Q: What does r²SCAN+rVV10//rev-vdW-DF2 give for O adsorbed on the Al-terminated γ-TiAl(110) surface (remark: the same calculation in rev-vdW-DF2 missed its lab check; the slab's lower magnetic state isn't used)?
A: The formation energy (reference species: H2O(g), H2(g)) is -2.08 eV.

Q: What does PBE0-D3(BJ)/SMD//B3LYP-D4 with 12 explicit outer waters give for the aqueous half-reaction [Cu(C2H3N)(H2O)4]²⁺ + e⁻ ⇌ [Cu(C2H3N)(H2O)3]⁺ + H2O (ligand, in any protonation state: acetonitrile) (remark: the method's mean absolute error on like measurements is 0.19 V)?
A: The standard redox potential (vs. SHE) is 0.52 V.

Task: estimate the r²SCAN+rVV10 result for OH adsorbed on 4H-SiC(0001), with one OH on each top Si atom (molecularly adsorbed at 1.02 per nm²) (remark: a self-trapped state could be lower; the gap nearly closes, so it's sensitive to the cell and method; an idealized termination; at best metastable, as a reacted form is lower in r2SCAN+rVV10).
Answer: shortest H-bond distance r(H···O), surface-donated 1.37 angstrom and largest adsorption-induced change in O-H bond length -0.015 angstrom

Task: estimate the DFT-PBEsol result for Mn at the symmetric (11-23)[1-100] tilt GB in Ru (hcp) (sitting substitutionally on Ru positions, solute excess counted as 1.21 solute atoms per nm²).
Answer: Mn impurity moment 3.07 Bohr magnetons

Task: estimate the B2GP-PLYP-D3(BJ)//ωB97X-D3(BJ) result for the appearance of Cl⁺ from gaseous TaHCl2 under electron impact (co-products: TaHCl + 2 e⁻) (remark: not checked against measurements; a ground state's spin is unsure).
Answer: minimum energy thermochemically required for the reaction at 0 K 18.22 eV

Q: What does r²SCAN+rVV10 give for the reaction N-H* + Ru(cymene)(chd) → N-Ru(cymene)(chd·H)* (Ru(cymene)(chd) = (1,3-cyclohexadiene)(p-cymene)ruthenium) at a full inhibitor layer of acetylacetone (enol) (bound by Hacac + NH2* → C5H7O2* + NH3; 3.4 per nm²), less one molecule per cell, on amorphous Si3N4 with 4.3 NH2 and 4.3 NH per 100 Å² of surface (surface cell area 1.16 nm²) (remark: not checked against measurements; a spectator ligand has slipped on or left its metal; its edge-sharing tetrahedra may be unusually reactive; one patch of a glass that a learned potential made; other bonds change too; the slab has a lower form)?
A: The E(adsorbed products) − E(separated reactants) is 0.76 eV.

Task: estimate the B2GP-PLYP-D3(BJ)//ωB97X-D3(BJ) result for the gas-phase dissociative electron attachment e⁻ + VCl3(NHMe) → VCl3 + NHMe⁻ (remark: not checked against measurements; spin-contaminated).
Answer: minimum energy thermochemically required for the reaction at 0 K 2.13 eV

Task: estimate the DFT-r2SCAN result for an O atom (bonded to 3 In; 2.82 Å from the defect) at an O vacancy (charge 0; the missing O was bonded to 3 In; nearest metals In at 1.5 Å, In at 2.0 Å, In at 2.3 Å, In at 3.4 Å and In at 3.6 Å) in amorphous In2O3 (remark: not checked against measurements; a learned potential made the glass; it may ionize in a larger cell; with the core hole its sign may differ).
Answer: O 1s binding energy shift without final-state effects, relative to the O average in the defect-free film -0.07 eV and initial-state O 1s core-level shift (CLS) from the same atom's binding energy in the pristine structure 0.18 eV

Task: estimate the r²SCAN+rVV10 result for C-alloyed SrTiO3 perovskite with 1 C on the Ti sublattice per 8 formula units (P1 space group, no applied stress) (remark: not checked against measurements).
Answer: mean bond distance around Sr 2.732 angstrom, shortest bond distance involving strontium 2.498 angstrom, effective CN of Sr atoms 11.1, maximum deviation of strontium from its ideal crystallographic position 0.34 angstrom, mean bond distance around Ti 1.925 angstrom and shortest bond distance involving titanium 1.718 angstrom

Q: What does DFT-HSE06 give for a regular Si-Si bond with added O near the interface of Si4O5N2 on Si(001) (1.0 Å on the silicon side of interface no. 1) (remark: one site in one model)?
A: The total spin magnetisation in charge state 0 is 0.00 Bohr magnetons, the O–Si bond length, the shortest bond of the O atom, in charge state 0 is 1.629 angstrom and the IAO charge of the O atom, charge state 0 is -0.90 e.

Task: estimate the RPBE//rev-vdW-DF2 result for Ru(dmbd)(CO)3 adsorbed on Ru/Si-terminated CsCl-type RuSi(110) (dmbd: 2,3-dimethylbutadiene) (remark: the same calculation in rev-vdW-DF2 missed its lab check).
Answer: chemisorption or physisorption energy (negative if bound) 0.55 eV and energy of formation from Ru(s), CH4(g), H2O(g) and H2(g) 12.74 eV

Q: What does PBEsol + Landauer transport give for interstitial C at the asymmetric 35.4° grain boundary (1 -4 1)/(-11 -4 5) (Σ27) in bcc Mo (site ranked 7 of 67 from the most stable by a learned potential, 0.79 solute atoms per nm²) (remark: the same calculation in r2SCAN missed its lab check on pure metals' clean boundaries)?
A: The impurity-induced excess boundary resistance (resistance × area) is 0.039 fΩ m², the specific resistance is 0.948 fΩ m², the R̄ (incident from (1 -4 1) grain) is 54.7 %, the R̄ (incident from (-11 -4 5) grain) is 54.1 % and the Landauer conductance per unit area is 0.5742 ×10¹⁵ S/m².

Task: estimate the r²SCAN+rVV10 result for one NH3 molecule in H-free amorphous silicon oxycarbide with 9 at.% C (Si42C10O64 model) (remark: not checked against measurements; the glass is a bond-switching model; for the intact gas, which may also react with the glass; in some cells a lower path may be missing).
Answer: median permeation barrier over 5 cells (highest point on the lowest-barrier path through the glass, relative to the free gas) 0.23 eV, E_top − E_gas for permeation, ZPE included (highest point of the easiest path through the glass above the free-gas level, 5-cell median) 0.34 eV, median diffusion barrier over 5 cells (highest point on the lowest-barrier path through the glass, relative to the lowest-energy site) 1.52 eV and activation energy for diffusion with ZPE correction (peak of the most favourable route through the glass, measured from the lowest-energy site, median across 5 cells) 1.47 eV

Task: estimate the DFT-PBEsol result for Hf0.5Zr0.5O2:Sr (3.12 cat%) in the monoclinic P21/c phase with compensating V_O on 1.56% of sites (lattice-matched to the polar phase's (111) plane under -1% biaxial strain, own minimum-energy orientation, cation disorder from a single Zr16Hf15SrO63 SQS) (remark: not checked against measurements; the monoclinic phase is strongly distorted).
Answer: computed E_gap (counting any defect levels) 3.8 eV

Task: estimate the DFT-PBEsol result for the point defect Na_B in cubic BN (defect charge of -2).
Answer: radial distance R of the 4 nearest N atoms from Na 1.88 angstrom and stretching force constant between sodium and each of its 4 nearest nitrogen atoms 18.7 eV/Å²

Q: What does DFT-r2SCAN give for As on N's site next to As on N's site in wurtzite GaN [P63mc] (charge 0, atom: As with 4 Ga at 2.24 to 2.27 Å, part of the defect)?
A: The net Bader charge on As in the ground state is -0.93 e.

Task: estimate the CCSD(T)//ωB97X-D3(BJ) result for the gas-phase dissociative ionization e⁻ + TaHCl3 → TaHCl2⁺ + Cl + 2 e⁻ (remark: not checked against measurements).
Answer: minimum energy thermochemically required for the reaction at 0 K 12.38 eV

Task: estimate the DFT-HSE06 result for the point defect Mo_i in YAG (Y3Al5O12) (using elemental reference phases for the atomic chemical potentials) (remark: a lower state may be missing; an unsure finite-size correction; a hybrid suits this metal reservoir poorly; not checked against measurements).
Answer: defect formation energy of the +6 charge state for EF at the valence band edge -8.56 eV

Q: What does rev-vdW-DF2 on r²SCAN+rVV10 geometries give for the reaction Si-O + HF → Si-F + H-O of one molecule with one Si-O bond in amorphous SiO_x network with stoichiometry x = 1.75 (represented by Si40O70) (at a typical Si–O–Si linkage of 135°, breaking bond 1.62 Å, target Si bonded to 4 O, leaving O to 2 Si) (remark: barely checked against measurements; the glass is a bond-switching model; probably about 0.2 eV too low, to judge by coupled cluster on molecules; the attacked bond doesn't fully break; a higher saddle may lie on the way)?
A: The transition-state energy relative to the gas-phase molecule and pristine glass is 1.02 eV and the ETS − E(lowest state of the molecule beside the bond) is 1.43 eV.

Q: What does TASK on r²SCAN geometries give for InGaZnO4 (R3m) containing 3.1×10²¹ cm⁻³ of W_In defects (25% of In sites) (Ga and Zn on separate crystal planes, periodically arranged neutral dopants, cell fixed to the undoped r2SCAN one, spin-orbit interaction omitted) (remark: not checked against measurements; dopant states pin the Fermi level, so the carrier count is an estimate)?
A: The VBM shift upon doping, with host-core alignment is -0.032 eV, the spectral weight PKm(k) of the valence band edge state is 98 %, the projection of the VBM state onto W is 0.1 %, the valence band edge spin splitting (minority minus majority) is 0.005 eV, the doping-induced conduction band edge shift (aligned at the host cores) is 0.285 eV and the spectral weight retained by the conduction band edge is 60 %.

Task: estimate the ωB97X-D3(BJ) result for gaseous CO (name: carbon monoxide).
Answer: net Hirshfeld charge on the C atom 0.10 e and net Hirshfeld charge on the O atom -0.10 e

Q: What does r²SCAN with semicore states give for an O atom (bonded to 2 In and 1 Zn at 1.91 to 2.19 Å) in amorphous InGaZnO4 of low density (5.53 g/cm³) (defect-free, quenched sample 6) (remark: such values missed their lab check; a learned potential made the glass; the sign means little, as η is near 1)?
A: The ¹⁷O NMR quadrupolar coupling parameter C_Q is 2.00 MHz.

Q: What does DFT-r2SCAN give for slip by [1-10] on (112) in NbP [I41md] (between atomic planes 1.82 Å apart) (remark: not checked against measurements)?
A: The unstable SFE with out-of-plane relaxation only is 3018 mJ/m², the fractional slip displacement at the energy maximum, relaxed only along the plane normal is 0.5 and the ideal shear strength (atoms relaxed only normal to the slip plane) is 24.78 GPa.

Q: What does HSE06 on r²SCAN geometries give for an O atom (bonded to 1 In and 2 Ga; 2.92 Å from the defect) at interstitial H (charge +1; as a hydroxyl; nearest metals Zn at 2.5 Å, In at 2.6 Å, Ga at 2.6 Å, In at 3.3 Å and Ga at 3.4 Å) in amorphous In-Ga-Zn oxide (In:Ga:Zn = 4:2:3) (remark: such values missed their lab check; a learned potential made the glass; includes a lasting rearrangement of the glass)?
A: The ¹⁷O NMR quadrupolar coupling parameter C_Q is 5.23 MHz.

Task: estimate the one-shot HSE06 on r²SCAN+rVV10 orbitals and geometries result for a free-standing (011) film of 8 cation layers cut from monoclinic (P21/c) HfO2 (with 1 × (O replaced by NH) on each face per 37 Å² cell) (remark: not checked against measurements; sensitive to the arrangement of H; the k-mesh can miss a band edge).
Answer: mean IE of the two faces 6.84 eV, average electron affinity (EA) of the top and bottom surfaces 1.44 eV and computed E_gap (counting any surface states) 5.4 eV

Task: estimate the DFT-r2SCAN result for fcc Cu(110) roughened by a half-monolayer strip of its own atoms between two straight steps (steps spaced roughly 14.3 Å apart, supercell area A = 72 Å²) (remark: not checked against measurements).
Answer: fraction of reflected electrons with conserved in-plane wavevector 0.39 and R_inter (fraction of electrons reflected into another band) 0.00

Task: estimate the r²SCAN-D4//ωB97X-D3(BJ) result for the gas-phase protolysis Pt(MeCp)(CH3)3 + N2H4 → Pt(NH2NH)(CH3)3 + MeCpH (MeCpH: 1-methylcyclopentadiene) (remark: the same calculation in ωB97M-V missed its lab check on transition metals' reaction enthalpies).
Answer: ΔHr(T = 298 K) 121.4 kJ/mol

Q: What does DFT-r2SCAN give for the bcc Mo(110) / 4 atomic planes of bcc Ta(110) / hcp Ru(0001) junction (listed from the bottom up, matched at 5:5:6 surface cells, strained by up to 2.6%, each crystal's close-packed rows turned from the last one's by 0° then 19°) (remark: this method missed its lab check; an idealized interface)?
A: The work of adhesion (between the lower Mo and the Ta) is 6.01 J/m² and the Wad (Ta/upper Ru) is 5.13 J/m2.

Q: What does r²SCAN+rVV10 give for the reaction O(surface) + Cl2(g) → 2 Cl(surface) + 1/2 O2(g) on initially bare α-quartz SiO2(0001), closed by siloxane bridges, after replacing 1.4 O per nm² by 2 Cl each (1.44 nm² cell) (remark: not checked against measurements; a rebuilt layer, which a real surface needn't reach)?
A: The average reaction energy from zero to this coverage is 0.81 eV.

Q: What does DFT-r2SCAN give for an O atom (bonded to 4 Zn; 3.40 Å from the defect) at interstitial H (charge -1; as H on metal; nearest metals Zn at 1.7 Å, In at 1.8 Å, In at 2.7 Å, Zn at 3.3 Å and In at 3.4 Å) in amorphous In-Ga-Zn oxide (In:Ga:Zn = 1:3:6) (remark: such values missed their lab check; a learned potential made the glass; usually not the lowest form at this charge)?
A: The ¹⁷O NMR quadrupolar coupling parameter C_Q is -1.83 MHz and the EFG tensor asymmetry is 0.80.

Task: estimate the PBE0-D3(BJ)//ωB97X-D3(BJ) result for the gas-phase dissociative ionization e⁻ + Ta(NtBu)(NEtMe)2 → Ta(NEtMe)2 + NtBu⁺ (rearranged) + 2 e⁻ (remark: not checked against measurements).
Answer: minimum energy thermochemically required for the reaction at 0 K 11.77 eV

Task: estimate the DFT-r2SCAN result for the point defect Y_Hf in tetragonal Hf1 O4 Si1 [I41/amd] (defect charge of -1).
Answer: average partial charge from Bader analysis of 4 oxygen atoms 2.2 Å away from the defect center -1.51 e, average partial charge from Bader analysis of 4 oxygen atoms 2.4 Å away from the defect center -1.50 e, average partial charge from Bader analysis of 2 silicon atoms 3.0 Å away from the defect center 3.19 e, average partial charge from Bader analysis of 4 hafnium atoms 3.6 Å away from the defect center 2.73 e and net atomic charge from Bader analysis for one Si atom 3.7 Å from the center of the defect 3.19 e